r2SCAN+rVV10//rev-vdW-DF2 predicts that the reaction CH3CCH* + O* → CH2CCH* + OH* on Ir(100) (remark: the same calculation in rev-vdW-DF2 missed its lab check) has an activation barrier from reactants adsorbed at infinite separation of 1.14 eV.

r2SCAN+rVV10//rev-vdW-DF2 predicts that the reaction Si$_3$H$_8$* + Cl* → SiH$_3$SiH$_2$SiH$_2$* + HCl* on Si-terminated TaSi$_2$(10$\bar{1}$2) precovered with 7.9 Cl per nm² (1.53 nm² of surface per periodic cell) (remark: the same calculation in rev-vdW-DF2 missed its lab check on clean surfaces' barriers; the surface itself rearranges; the layer rearranges into a lower form than its reference; an adsorbed state may be short-lived; it may split as it lands; the layer has a lower arrangement that the search missed; the barrier may be too high, as the path starts above the reactants' lowest state; the layer rearranges into a higher form than its reference, and a lower one may exist; may include a further rebuilding of the surface) has an activation barrier from reactants adsorbed at infinite separation of 2.45 eV.

r2SCAN+rVV10//rev-vdW-DF2 predicts that Ta(CH$_3$O)$_4$(NH)_ad + H_ad → Ta(CH$_3$O)$_3$(NH)_ad + CH$_3$OH_ad on TaN(10$\bar{1}$1) (ε phase, N-terminated) (remark: the same calculation in rev-vdW-DF2 missed its lab check; only an estimate, as no saddle converged) has an activation barrier from reactants adsorbed at infinite separation of 1.46 eV.

rev-vdW-DF2 gives the reaction Al(C$_2$H$_5$)$_2$* + CuCl* → Al(C$_2$H$_5$)$_2$Cl* + Cu* on Al/Cu-terminated η2-CuAl(001) (axes b < c < a) (remark: this method missed its lab check; the path's real top is probably higher; only an estimate, as no saddle converged) an activation barrier from reactants adsorbed at infinite separation of 0.58 eV.

optB88-vdW//rev-vdW-DF2 predicts that the reaction Si$_2$H$_6$* + Br* → SiH$_3$SiH$_2$* + HBr* on Si-terminated tetragonal MoSi$_2$(112) precovered with 6.5 Br per nm² (1.24 nm² of surface per periodic cell) (remark: the same calculation in rev-vdW-DF2 missed its lab check on clean surfaces' barriers; the surface itself rearranges; the layer has a lower arrangement that the search missed; the barrier may be too high, as the path starts above the reactants' lowest state; the layer rearranges into a higher form than its reference, and a lower one may exist) has an activation barrier from reactants adsorbed at infinite separation of 2.34 eV.

optB88-vdW//rev-vdW-DF2 gives the MoBr$_4$ + SiCl$_3$ → MoBr$_3$ + SiBrCl$_3$ reaction with all species adsorbed on Si-terminated Mo$_5$Si$_3$(110) (remark: the same calculation in rev-vdW-DF2 missed its lab check; the path's real top is probably higher; only an estimate, as no saddle converged) an activation barrier from reactants adsorbed at infinite separation of 0.84 eV.

r2SCAN+rVV10//rev-vdW-DF2 gives the reaction Ni(CH2CHCH2)(Cp)* + H* → Ni(CH2CHCH2)* + CpH* on Si-terminated NiSi2(111) precovered with 5.2 H per nm² (1.15 nm² cell) (remark: the same calculation in rev-vdW-DF2 missed its lab check on clean surfaces' barriers; the barrier may be too high, as the path starts above the reactants' lowest state; the barrier may be too low, as DFT didn't follow the whole path; a lower path may have been missed; DFT didn't follow the whole path) an activation barrier from reactants adsorbed at infinite separation of 1.42 eV.

optB88-vdW//rev-vdW-DF2 predicts that the reaction MoO2(acac)2* + O* → MoO2(CH3C(O)CHC(CH2)O)(acac)* + OH* on Mo(321) (acac: acetylacetonate) (remark: the same calculation in rev-vdW-DF2 missed its lab check; the barrier may be far too high, as the path may not begin at the reactant's lowest pose) has an activation barrier from reactants adsorbed at infinite separation of 1.46 eV.

RPBE//rev-vdW-DF2 predicts that the reaction HCOOH* + O* → HCOO* + OH* on Ru(0001) precovered with 5.9 O per nm² (1.02 nm² cell) has an activation barrier from reactants adsorbed at infinite separation of 0.39 eV, a reverse reaction barrier with respect to separately adsorbed products of 0.58 eV and a transition-state energy relative to that on the clean surface, both referenced to the gas phase of 0.54 eV.

rev-vdW-DF2 predicts that the AlH$_2$ + NiCl$_2$ → AlH$_2$Cl + NiCl reaction with all species adsorbed on Al-terminated NiAl(100) (remark: this method missed its lab check) has an activation barrier from reactants adsorbed at infinite separation of 0.38 eV.

optB88-vdW//rev-vdW-DF2 predicts that the elementary step CH$_3$* + O* → CH$_2$* + OH* on Rh(100) (remark: the same calculation in rev-vdW-DF2 missed its lab check) has an activation barrier from reactants adsorbed at infinite separation of 1.00 eV.

r2SCAN+rVV10//rev-vdW-DF2 predicts that Zr(C$_2$H$_5$)Cl$_3$_ads + H_ads → ZrCl$_3$_ads + C$_2$H$_6$_ads on the Al-terminated D023-ZrAl$_3$(110) surface (remark: the same calculation in rev-vdW-DF2 missed its lab check; the saddle is only one stage's, and another may be higher; DFT didn't follow the whole path) has an activation barrier from reactants adsorbed at infinite separation of 0.84 eV.

rev-vdW-DF2 predicts that the step ZrF4* + SiI3* → ZrF3* + SiFI3* on the Si-terminated (021) facet of ZrSi2 (axes c < a < b) (remark: this method missed its lab check; further bonds break past the saddle; the top lies below the separated reactants or products) has an activation barrier from reactants adsorbed at infinite separation of 0.86 eV.

RPBE//rev-vdW-DF2 gives Co(tmeda)Cl$_2$* + SiCl$_3$* → Co(tmeda)Cl* + SiCl$_4$* on CoSi$_2$(110) (Co/Si-terminated) (tmeda: tetramethylethylenediamine) (remark: a lower minimum lies just before the saddle; only an estimate, as no saddle converged; further bonds break past the saddle) an activation barrier from reactants adsorbed at infinite separation of 0.17 eV.

rev-vdW-DF2 gives the reaction HfCp2(NH)Cl* + H* → HfCp2(NH)* + HCl* on Hf/N-terminated HfN(100) (remark: this method missed its lab check; the barrier may be far too high, as the path may not begin at the reactant's lowest pose; the path's real top is probably higher; probably too high; only an estimate, as no saddle converged; a reactant or product has no intact minimum) an activation barrier from reactants adsorbed at infinite separation of 3.54 eV.

RPBE//rev-vdW-DF2 predicts that *H$_2$O + *Cl → *HCl + *OH on the mixed Si/Ti-terminated Ti$_5$Si$_3$(0001) surface (remark: the program warned about an electronic state) has an activation barrier from reactants adsorbed at infinite separation of 1.35 eV.

rev-vdW-DF2 gives *Ti(CH$_3$)Cl$_3$ + *H → *Ti(CH$_3$)Cl$_2$ + *HCl on the mixed N/Ti-terminated TiN(100) surface (remark: this method missed its lab check; freeing the products takes more than this barrier; the path's real top is probably higher; only an estimate, as no saddle converged; a reactant or product has no intact minimum) an activation barrier from reactants adsorbed at infinite separation of 2.09 eV.

r2SCAN+rVV10//rev-vdW-DF2 predicts that the Al(C$_2$H$_5$)$_3$* + CuI* → Al(C$_2$H$_5$)$_3$I* + Cu* reaction on the θ phase of CuAl$_2$, (101) surface, Al/Cu-terminated (remark: the same calculation in rev-vdW-DF2 missed its lab check; only an estimate, as no saddle converged) has an activation barrier from reactants adsorbed at infinite separation of 1.45 eV.

rev-vdW-DF2 gives the reaction ScI3* + Al* → ScI2* + AlI* on Al/Sc-terminated Al3Sc(111) precovered with 16.4 Al per nm² (1.16 nm² cell) (remark: this method missed its lab check on clean surfaces' barriers; the surface itself rearranges; the layer rearranges into a lower form than its reference; an adsorbed state may be short-lived; a lower minimum lies just before the saddle) an activation barrier from reactants adsorbed at infinite separation of 0.39 eV.

optB88-vdW//rev-vdW-DF2 gives the Al(C$_2$H$_5$)$_2$ + Ti(CH$_3$)Cl$_3$ → Al(C$_2$H$_5$)$_2$Cl + Ti(CH$_3$)Cl$_2$ reaction with all species adsorbed on Al-terminated Al$_3$Ti(110) (remark: the same calculation in rev-vdW-DF2 missed its lab check; further bonds break past the saddle) an activation barrier from reactants adsorbed at infinite separation of 0.52 eV.

RPBE//rev-vdW-DF2 gives the AlH$_2$ + NiCl$_2$ → AlH$_2$Cl + NiCl reaction with all species adsorbed on Al-terminated Ni$_2$Al$_3$(10$\bar{1}$1) an activation barrier from reactants adsorbed at infinite separation of 0.82 eV.

optB88-vdW//rev-vdW-DF2 predicts that NH* + O* ⟶ OH* + N* over the Si termination of HfSi(210) (axes b < c < a) (remark: the same calculation in rev-vdW-DF2 missed its lab check) has an activation barrier from reactants adsorbed at infinite separation of 1.85 eV.

rev-vdW-DF2 predicts that TiCl$_4$* + H* → TiCl$_3$* + HCl* on Si-terminated C54-TiSi$_2$(111) at a precoverage of 17.6 H/nm² (1.36 nm² of surface per periodic cell) (remark: this method missed its lab check on clean surfaces' barriers; the surface itself rearranges; the layer has a lower arrangement that the search missed; the barrier may be too high, as the path starts above the reactants' lowest state; the layer rearranges into a higher form than its reference, and a lower one may exist; the search may have missed a lower arrangement of the layer; may include a further rebuilding of the surface) has an activation barrier from reactants adsorbed at infinite separation of 1.92 eV.

rev-vdW-DF2 gives the reaction Ru(acac)3* + H* → Ru(acac)2* + Hacac* on Al/Ru-terminated RuAl(110) (Hacac: acetylacetone (enol), acac: acetylacetonate) (remark: this method missed its lab check; the path may rise further; the barrier may be far too high, as the path may not begin at the reactant's lowest pose; only an estimate, as no saddle converged) an activation barrier from reactants adsorbed at infinite separation of 2.18 eV.